Simulation summary

compound; symmetry; method; remark; mixing energy relative to La2AuAg3 and La2AuZn3 in the Pmm2 structure [meV atom⁻¹]
La4Au2Zn5Ag; #42; r²SCAN; doubtful: the cell and its end members may not have kept one structure; -4.593